r2SCAN+rVV10 on rev-vdW-DF2 geometries run on adsorbate-free Ru(0001) surface, ordered monolayer of the carboxylic acid C12H24O3 (R-COOH → RCOO* + ½ H2, R = 11-hydroxyundecyl), 5.29 molecules/nm², 1 per cell (remark: not checked against measurements) finished: per-molecule reaction energy ΔEr (from the uncoated surface and gaseous reactant, ΔEr < 0 favorable) = -2.32 eV, work function of the bare surface = 5.16 eV
rev-vdW-DF2 run on adsorbate-free Mo(110) surface, ordered monolayer of the phosphonic acid C12H27O3P (R-PO(OH)2 → RPO3* + H2, R = dodecyl), 4.77 molecules/nm², 1 per cell (remark: not checked against measurements) finished: per-molecule reaction energy ΔEr (from the uncoated surface and gaseous reactant, ΔEr < 0 favorable) = -4.11 eV, monolayer formation energy per unit area from the uncoated surface and the gas (negative if favourable) = -19.6 eV/nm², work function of the bare surface = 4.83 eV
r2SCAN+rVV10 on rev-vdW-DF2 geometries run on bare (100) surface of TiN, ordered monolayer of the phosphonic acid C2H7O3P (R-PO(OH)2 → RPO3H* + ½ H2, R = ethyl), 3.74 molecules/nm², 1 per cell (remark: not checked against measurements) finished: per-molecule reaction energy ΔEr (from the uncoated surface and gaseous reactant, ΔEr < 0 favorable) = -3.50 eV, work function of the bare surface = 2.80 eV
rev-vdW-DF2 run on Si(111):H (1 H per topmost Si), ordered monolayer of the alkyne C14H26 (Si-H* + R-C≡CH → Si-CH=CHR*, R = dodecyl), 3.13 molecules/nm², 2 per cell (remark: not checked against measurements) finished: per-molecule reaction energy ΔEr (from the uncoated surface and gaseous reactant, ΔEr < 0 favorable) = -2.88 eV, monolayer formation energy per unit area from the uncoated surface and the gas (negative if favourable) = -9.0 eV/nm²
rev-vdW-DF2 run on bare Cu(111), ordered monolayer of the phosphonic acid C8H19O3P (R-PO(OH)2 → RPO3* + H2, R = octyl), 5.21 molecules per nm², 2 per cell (remark: not checked against measurements; includes a rearrangement of the surface) finished: per-molecule reaction energy ΔEr (from the uncoated surface and gaseous reactant, ΔEr < 0 favorable) = -1.01 eV, monolayer formation energy per unit area from the uncoated surface and the gas (negative if favourable) = -5.3 eV/nm²
r2SCAN+rVV10 on rev-vdW-DF2 geometries run on (-111) face of bare monoclinic HfO2, ordered monolayer of the amine C12H27N (R-NH2 → RNH2*, R = dodecyl), 4.58 molecules/nm², 2 per cell (remark: not checked against measurements) finished: per-molecule reaction energy ΔEr (from the uncoated surface and gaseous reactant, ΔEr < 0 favorable) = -2.09 eV
BEEF-vdW on rev-vdW-DF2 geometries run on clean TiO2 anatase (101), ordered monolayer of the phosphonic acid C10H6F17O3P (R-PO(OH)2 → RPO3H* + H*, R = 1H,1H,2H,2H-perfluorodecyl, H* on a surface anion), 2.58 molecules/nm², 1 per cell (remark: not checked against measurements) finished: per-molecule reaction energy ΔEr (from the uncoated surface and gaseous reactant, ΔEr < 0 favorable) = -2.50 eV
optB88-vdW on rev-vdW-DF2 geometries run on α-quartz SiO2(0001) with 9.7 geminal silanols per nm², ordered monolayer of the aminosilane C12H29NSi (O-H* + R-SiMe2(NMe2) → O-SiMe2R* + HNMe2, R = octyl), 1.95 molecules per nm², 2 per cell (remark: not checked against measurements) finished: per-molecule reaction energy ΔEr (from the uncoated surface and gaseous reactant, ΔEr < 0 favorable) = -1.37 eV
rev-vdW-DF2 run on adsorbate-free Ag(111) surface, ordered monolayer of the phosphonic acid C10H6F17O3P (R-PO(OH)2 → RPO3H* + ½ H2, R = 1H,1H,2H,2H-perfluorodecyl), 2.78 molecules/nm², 1 per cell (remark: not checked against measurements) finished: per-molecule reaction energy ΔEr (from the uncoated surface and gaseous reactant, ΔEr < 0 favorable) = -1.69 eV, monolayer formation energy per unit area from the uncoated surface and the gas (negative if favourable) = -4.7 eV/nm², work function of the bare surface = 4.77 eV
optB88-vdW on rev-vdW-DF2 geometries run on clean alpha-Al2O3 (0001), ordered monolayer of the carboxylic acid C13H23F3O2 (R-COOH → RCOO* + H*, R = 12,12,12-trifluorododecyl, H* on a surface anion), 3.83 molecules/nm², 3 per cell (remark: not checked against measurements; includes a rearrangement of the surface; a surface atom has sunk, which raises the work function, and another form may be as low) finished: per-molecule reaction energy ΔEr (from the uncoated surface and gaseous reactant, ΔEr < 0 favorable) = -3.86 eV
BEEF-vdW on rev-vdW-DF2 geometries run on bare W(110), ordered monolayer of the thiol C2H6S (R-SH → RS* + ½ H2, R = ethyl), 3.54 molecules per nm², 1 per cell (remark: not checked against measurements) finished: per-molecule reaction energy ΔEr (from the uncoated surface and gaseous reactant, ΔEr < 0 favorable) = -2.23 eV, work function of the bare surface = 5.06 eV
BEEF-vdW on rev-vdW-DF2 geometries run on bare (111) surface of Cu2O, ordered monolayer of the phosphonic acid C6H6F9O3P (R-PO(OH)2 → RPO3H* + H*, R = 1H,1H,2H,2H-perfluorohexyl, H* on a surface anion), 3.23 molecules/nm², 1 per cell (remark: not checked against measurements; a non-stoichiometric surface may be more stable; includes a rearrangement of the surface) finished: per-molecule reaction energy ΔEr (from the uncoated surface and gaseous reactant, ΔEr < 0 favorable) = -2.50 eV
BEEF-vdW on rev-vdW-DF2 geometries run on (001) face of bare monoclinic WO3, ordered monolayer of the sulfonic acid C8H18O3S (R-SO3H → RSO3* + H*, R = octyl, H* on a surface anion), 1.84 molecules/nm², 1 per cell (remark: not checked against measurements; protons moved, so the layer isn't quite the equation's product) finished: per-molecule reaction energy ΔEr (from the uncoated surface and gaseous reactant, ΔEr < 0 favorable) = -1.34 eV
optB88-vdW on rev-vdW-DF2 geometries run on adsorbate-free Co(0001) surface, ordered monolayer of the carboxylic acid C12H24O2 (R-COOH → RCOO* + ½ H2, R = undecyl), 4.76 molecules/nm², 1 per cell (remark: not checked against measurements) finished: per-molecule reaction energy ΔEr (from the uncoated surface and gaseous reactant, ΔEr < 0 favorable) = -2.38 eV
rev-vdW-DF2 run on adsorbate-free Pt(111) surface, ordered monolayer of the thiol C8H18S (R-SH → RS* + ½ H2, R = octyl), 5 molecules/nm², 1 per cell (remark: not checked against measurements) finished: per-molecule reaction energy ΔEr (from the uncoated surface and gaseous reactant, ΔEr < 0 favorable) = -2.00 eV, monolayer formation energy per unit area from the uncoated surface and the gas (negative if favourable) = -10.0 eV/nm², work function of the bare surface = 5.99 eV
optB88-vdW on rev-vdW-DF2 geometries run on adsorbate-free Au(111) surface, ordered monolayer of the thiol C12H10S (R-SH → RS* + ½ H2, R = biphenyl-4-yl), 4.58 molecules/nm², 2 per cell (remark: not checked against measurements; without the metal adatoms that real thiolates bind; without the herringbone reconstruction) finished: per-molecule reaction energy ΔEr (from the uncoated surface and gaseous reactant, ΔEr < 0 favorable) = -1.29 eV
optB88-vdW on rev-vdW-DF2 geometries run on bare Ta(110), ordered monolayer of the thiol C10H5F17S (R-SH → RS* + ½ H2, R = 1H,1H,2H,2H-perfluorodecyl), 2.61 molecules per nm², 1 per cell (remark: not checked against measurements) finished: per-molecule reaction energy ΔEr (from the uncoated surface and gaseous reactant, ΔEr < 0 favorable) = -3.83 eV
optB88-vdW on rev-vdW-DF2 geometries run on adsorbate-free Ir(111) surface, ordered monolayer of the carboxylic acid C19H38O2 (R-COOH → RCOO* + ½ H2, R = octadecyl), 5.24 molecules/nm², 1 per cell (remark: not checked against measurements; a thicker slab probably binds a little more strongly) finished: per-molecule reaction energy ΔEr (from the uncoated surface and gaseous reactant, ΔEr < 0 favorable) = -2.77 eV
r2SCAN+rVV10 on rev-vdW-DF2 geometries run on adsorbate-free Rh(111) surface, ordered monolayer of the thiol C18H38S (R-SH → RS* + ½ H2, R = octadecyl), 5.36 molecules/nm², 1 per cell (remark: not checked against measurements) finished: per-molecule reaction energy ΔEr (from the uncoated surface and gaseous reactant, ΔEr < 0 favorable) = -3.39 eV, work function of the bare surface = 5.25 eV